crystal	symmetry	functional	remark	result
RbSeF5	Pnma	r²SCAN	-	DOS effective mass m$_d$* of the conduction band 1.3 m₀; effective density of states in the conduction band at room temperature 3.6e+19 per cm³; energy separation between the two lowest conduction bands 0.51 eV; hole eff. mass 18 m₀; density-of-states mass m$_d$* for holes 17 m₀; valence band effective density of states N$_v$ at room temperature 1.7e+21 per cm³
Nb$_4$MoIr$_5$	P4/mmm, No. 123	r²SCAN	-	plasma energy 7.35 eV; root mean square (RMS) electron velocity on the Fermi surface 6.43 ×10⁵ m/s; bulk resistivity × electron mean free path 6.34 ×10⁻¹⁶ Ω m²; ω$_p$,min 6.60 eV; maximum Drude plasma frequency 7.70 eV; ρ$_{0λ}$ along the best axis 5.56 ×10⁻¹⁶ Ω m²
HfRh$_2$IrB	P4/mmm, No. 123	r²SCAN	-	total solar absorptance of an opaque surface 49 %; T$_{lum}$ (film thickness 10 nm) 29 %; bandwidth of hyperbolic dispersion 0.00 eV; ⟨ε$_2$^inter⟩ (800–2500 nm) 29
La$_2$AsO$_2$	I4/mmm, No. 139	r²SCAN	-	bandwidth of hyperbolic dispersion 1.56 eV; ⟨ε$_2$^inter⟩ (800–2500 nm) 0.38
RbBe2AsH2	Cmcm	r²SCAN	-	nearest-neighbour bond length d(Be–H) 1.52 Å; nearest-neighbour bond length d(Be–As) 2.26 Å; nearest-neighbour bond length d(Rb–H) 3.16 Å
CaAgF$_4$	I4$_1$/a, No. 88	r²SCAN	-	E$_{hull}$ 86 meV atom⁻¹; cohesion energy 4.12 eV per atom; mass per unit volume 4.57 g/cc
Ba6Co7F26	Cm	r²SCAN+U	-	mean Bader atomic volume of barium 23.1 Å³; mean Bader atomic volume of cobalt 9.0 Å³; mean Bader atomic volume of fluorine 13.5 Å³
CaHfO$_3$	I4/mcm, No. 140	r²SCAN shifted to the HSE06 gap	-	lowest photon energy with direct absorption coefficient α$_{dir}$ ≥ 1 μm⁻¹ 6.19 eV; calculated absorption edge offset above E$_g$ 0.37 eV; lowest photon energy with direct absorption coefficient α$_{dir}$ ≥ 10 μm⁻¹ 6.46 eV; α$_{direct}$ at λ = 589 nm 0.00 per μm; η$_{max}$ of an ideal 0.5 μm thick solar cell (direct transitions only) 0.0 %
La$_2$CuAu$_3$	Fmmm, No. 69	r²SCAN	-	ε$_2$^inter(0.5 eV) 56; ε$_2$^inter(0.75 eV) 47; ε$_2$^inter(1 eV) 36; ε$_2$^inter(1.25 eV) 31; ε$_2$^inter(1.5 eV) 21; ε$_2$^inter(2 eV) 6.3
NbAgIn$_2$	P4/mmm, No. 123	r²SCAN	-	ε$_2$^inter(0.5 eV) 19; ε$_2$^inter(0.75 eV) 16; ε$_2$^inter(1 eV) 9.4; ε$_2$^inter(1.25 eV) 14; ε$_2$^inter(1.5 eV) 17; ε$_2$^inter(2 eV) 16
Y$_5$Ru$_4$Si$_{14}$	P2$_1$/c, No. 14	r²SCAN	-	avg. Bader charge (Y) 1.71 e; avg. Bader charge (Ru) -1.20 e; avg. Bader charge (Si) -0.27 e
Rb$_2$Ca$_2$Si$_3$O$_9$	Pc, No. 7	r²SCAN	-	DOS effective mass m$_d$* of the conduction band 0.50 m₀; effective density of states in the conduction band at room temperature 8.9e+18 per cm³; energy separation between the two lowest conduction bands 1.23 eV; hole eff. mass 32 m₀; density-of-states mass m$_d$* for holes 22 m₀; valence band effective density of states N$_v$ at room temperature 2.6e+21 per cm³
BiInO3	Pcca	r²SCAN	-	mean Bader atomic volume of bismuth 20.1 Å³; mean Bader atomic volume of indium 13.7 Å³; mean Bader atomic volume of oxygen 14.8 Å³
LaYAu2	Amm2	r²SCAN	-	elastic stiffness constant C$_{44}$ 5.6 GPa; elastic stiffness constant C$_{55}$ 34.5 GPa; elastic stiffness constant C$_{66}$ 41.3 GPa
Ag$_2$Mg$_3$(AsO$_4$)$_3$	C2/c, No. 15	r²SCAN	-	occupation n_4d per Ag atom 9.6; silver 4d band centre (filled states only, valence band top at zero) -2.67 eV; occupation n_4s per As atom 0.5; arsenic 4s band centre (filled states only, valence band top at zero) -9.30 eV; occupation n_4p per As atom 1.2; arsenic 4p band centre (filled states only, valence band top at zero) -5.61 eV
GdBiCu2O2Se2	P4mm	r²SCAN	-	V$_{zz}$ at the O nucleus -4.27 ×10²¹ V/m²; electric field gradient asymmetry η at the oxygen nucleus 0.82; absolute value of eQV_zz/h at the oxygen nucleus 2.65 MHz; highest NQR transition frequency for O 0.721 MHz
Mg$_2$ZrO$_4$	C2/m, No. 12	r²SCAN	-	avg. Bader charge (Mg) 1.75 e; avg. Bader charge (Zr) 2.68 e; avg. Bader charge (O) -1.54 e
Ta7Mn6	R-3m	r²SCAN	-	net magnetization 0.00 Bohr magnetons per atom
Y$_7$Co$_2$Se$_2$	Imm2, No. 44	r²SCAN	-	occupation n_4d per Y atom 2.1; yttrium 4d band centre (filled states only, Fermi level at zero) -1.67 eV; occupation n_3d per Co atom 7.8; cobalt 3d band centre (filled states only, Fermi level at zero) -1.93 eV; occupation n_4p per Se atom 4.7; selenium 4p band centre (filled states only, Fermi level at zero) -4.57 eV
Ti$_5$Ta$_4$Nb$_2$	P-1, No. 2	r²SCAN	-	mean Bader atomic volume of titanium 14.2 Å³; mean Bader atomic volume of tantalum 20.9 Å³; mean Bader atomic volume of niobium 20.1 Å³
Ca$_3$Co$_2$O$_7$	Cc, No. 9	r²SCAN+U	-	m$_e$*[010] 2.7 m₀; effective mass of electrons along the crystallographic c axis 4.1 m₀
ordered HfIn$_{0.8}$Al$_{0.2}$	P4/mmm, No. 123	r²SCAN	-	ε$_2$^inter(0.5 eV) 63; ε$_2$^inter(0.75 eV) 23; ε$_2$^inter(1 eV) 15; ε$_2$^inter(1.25 eV) 16; ε$_2$^inter(1.5 eV) 20; ε$_2$^inter(2 eV) 17
Mn$_4$FeCo$_3$	Immm, No. 71	r²SCAN	-	V$_{zz}$ at the Fe nucleus 0.54 ×10²¹ V/m²; electric field gradient asymmetry η at the iron nucleus 0.21
Zn$_2$Sb	C2/m, No. 12	r²SCAN	elastically unstable	elastic stiffness constant C$_{44}$ 8.3 GPa; elastic stiffness constant C$_{55}$ 35.6 GPa; elastic stiffness constant C$_{66}$ 9.2 GPa; elastic stiffness constant C$_{15}$ 6.4 GPa; elastic stiffness constant C$_{25}$ 1.4 GPa; elastic stiffness constant C$_{35}$ 10.1 GPa